Computed values

an O vacancy with added NH near the interface of orthorhombic HfO2(100) on amorphous SiO2, 0.7 Å into the orthorhombic HfO2 from interface 1 / DFT-r2SCAN (remark: one site in one model; a metastable level in HSE06; the passivant doesn't stay bonded at the defect; includes a wider rearrangement of the stack; its depth differs with its charge; the same calculation in HSE06 missed its lab check) / defect charge transition energy (+5/+4) above the valence band edge of orthorhombic HfO2 0.74 eV
O vacancy near the interface of orthorhombic HfO2(100) on amorphous Al2O3, 2.8 Å into orthorhombic HfO2 from interface 2, site bonded to 4 Hf / HISS (remark: one site in one model; a nearby site is lower; a lower state of another sort isn't counted; the same calculation in HSE06 missed its lab check) / defect charge transition energy (+2/0) above the valence band edge of orthorhombic HfO2 4.40 eV